an isolated pair of neutral Cu and Ba atoms (lowest electronic state found, relative to the separate atoms) was studied in scalar-relativistic Hartree-Fock (remark: not checked against measurements), where its interaction energy ΔE_int at 1.3 Å equals 44.42 eV, its interaction energy ΔE_int at 1.4 Å equals 29.77 eV, its interaction energy ΔE_int at 1.5 Å equals 20.24 eV, its interaction energy ΔE_int at 1.6 Å equals 14.01 eV, its interaction energy ΔE_int at 1.8 Å equals 7.182 eV and its interaction energy ΔE_int at 2 Å equals 4.051 eV.